DFT results

Rb3MnBr5 (I4/mcm) was studied in r2SCAN+U+rVV10 shifted to the HSE06 gap, where its refractive index at long wavelengths equals 1.71, its electronic permittivity equals 2.93, its refractive index at 589 nm equals 1.74, its birefringence at long wavelengths equals 0.009, its birefringence at 589 nm equals 0.010 and its Abbe number equals 34.